With ωB97M-V//PBE0-D3(BJ), we obtain for the gas-phase reaction SbH2(SiMe3) → SbH2 + SiMe3 a bond dissociation enthalpy, ΔH_298 of 257.7 kJ mol⁻¹, a ΔG (298 K, 1 bar) of 211 kJ mol⁻¹, a ΔG (500 K, 1 bar) of 179 kJ mol⁻¹ and a ΔG (700 K, 1 bar) of 148 kJ mol⁻¹. Calculations on the gas-phase dissociative ionization e⁻ + Ni(C2H4) → Ni + C2H4⁺ + 2 e⁻ with CCSD(T)//ωB97X-D3(BJ) (remark: not checked against measurements; some of this molecule's thresholds have a large triples correction) yield a 0 K thermochemical limit for the reaction of 12.10 eV. Calculations on D011 Al3Ni (r2SCAN cell and atomic positions, with b > a > c) with LAK + Boltzmann transport with a constant mean free path (remark: the same calculation in r2SCAN missed its lab check) yield an effective carrier density derived from the magnitude of the averaged Hall coefficient at 295 K of 1.53 ×10²² cm⁻³ and a μ_H(295 K) per nm of mean free path of 2.64 cm2/V·s. Calculations on a Ti interstitial defect in cubic gallium antimonide with DD-RSH-CAM (remark: a lower state may be missing; a charge may not be stable; a further charge may be stable; this method missed its lab check) yield a highest stable defect charge state of 2 e. Calculations on Pd/Si-terminated Fe2P-type Pd2Si(0001) under a thin melt-quenched TiN layer (layer of 44 atoms per nm², mean of 2 samples, cut with its top layer 1.75 Å above the next (Pd/Si) layer, termination variant 1, 145 Å² surface cell) with r2SCAN meta-GGA (remark: a learned potential made the layer) yield an avg. Pd-N bond length, deposit–substrate of 2.27 Å, an avg. Pd-Ti bond length, deposit–substrate of 2.96 Å, an avg. Si-N bond length, deposit–substrate of 1.84 Å and an avg. Si-Ti bond length, deposit–substrate of 2.85 Å. With LDA on r2SCAN geometries, we obtain for slip by 1/2[11-1] on the (112) plane in IrAl (#221) (remark: not checked against measurements; the energy rises all the way to the end) a γ_usf with in-plane atomic positions held fixed and relaxation along the plane normal of 1624 mJ/m². With RPA@PBEsol//r2SCAN+rVV10, we obtain for H2O adsorbed on an isolated graphene sheet (adsorbed as the whole molecule, 0.77 per square nanometre) an electronic adsorption energy ΔE_ads, exothermic negative of -0.09 eV. With transition-state theory on HSE06-D3(BJ)//r2SCAN+rVV10, we obtain for the reaction Cl* + H* → HCl(g) (recombinative desorption) at two bonded surface atoms (Ge-Cl and Sn-H) on Ge(110) surface with all other surface sites capped by H (in-plane supercell area 1.36 nm²) (remark: r2SCAN+rVV10 missed its lab check on barriers) a log10(k/s⁻¹) at 300 °C of -2.5, a log10(k/s⁻¹) at 400 °C of -0.2 and a log10(k/s⁻¹) at 500 °C of 1.6.